{"formula": "amorphous indium gallium zinc oxide with an atomic ratio of In:Ga:Zn = 1:4:1", "case": "O atom (of a hydroxyl; neighbours Ga at 1.85 Å (which has 4 O), In at 2.22 Å (6 O); H at 0.969 Å; 0.97 Å from the defect) at interstitial H (charge +1; as a hydroxyl; nearest metals Ga at 2.5 Å, In at 2.7 Å, Ga at 2.8 Å, In at 3.1 Å and Ga at 3.2 Å)", "xc": "LAK with a full core hole on r²SCAN geometries", "remark": "such values missed their lab check; a learned potential made the glass", "shift of the onset of the O K-edge absorption (relative to the same atom without the defect) [eV]": 2.18, "shift of the centroid of the O K-edge absorption (relative to the same atom without the defect) [eV]": 0.90}
{"formula": "a-Co65Mo35", "case": "liquid-quenched, initial magnetic moments all aligned", "xc": "DFT (PBEsol)", "remark": "a learned potential made the glass", "density [g/cm³]": 9.98}